| Compound | Symmetry | System | Theory | Result |
|---|---|---|---|---|
| Fe$_{4}$PtAl$_{5}$ | P4/mmm | - | MACE-MPA-0 (machine-learned potential) | lowest q = 0 optical phonon frequency ν$_{opt}$ (minus sign if imaginary) 77.24 1/cm |
| Fe$_{2}$Co$_{3}$Ni$_{2}$ | R3m | - | SevenNet-0 (machine-learned potential) | lowest q = 0 optical phonon frequency ν$_{opt}$ (minus sign if imaginary) 14.39 1/cm |
| Pd$_{6}$AgAl$_{2}$ | Fmmm | - | MACE-MPA-0 (machine-learned potential) | lowest q = 0 optical phonon frequency ν$_{opt}$ (minus sign if imaginary) 64.69 1/cm |
| LaW$_{2}$Si$_{2}$C | P4/mmm | - | MACE-MPA-0 (machine-learned potential) | lowest q = 0 optical phonon frequency ν$_{opt}$ (minus sign if imaginary) 94.37 1/cm |
| V$_{2}$Mn$_{4}$GeSi | P4/mmm | - | GGA-PBEsol | lowest q = 0 optical phonon frequency ν$_{opt}$ (minus sign if imaginary) 174.2 1/cm |
| ZnFeIr2 | Fm-3m | - | SOGGA | lowest q = 0 optical phonon frequency ν$_{opt}$ (minus sign if imaginary) 153.9 1/cm |
| TiSSe | I2$_{1}$2$_{1}$2$_{1}$ | uniaxially strained by +1% along [010] | GGA-PBEsol | lowest q = 0 optical phonon frequency ν$_{opt}$ (minus sign if imaginary) 52.12 1/cm; mean high-frequency relative permittivity 8.653; orientationally averaged refractive index in the long-wavelength limit 2.942 |
| MoNi$_{4}$ | R$\bar{3}$m | - | MACE-MPA-0 (machine-learned potential) | lowest q = 0 optical phonon frequency ν$_{opt}$ (minus sign if imaginary) 73.26 1/cm |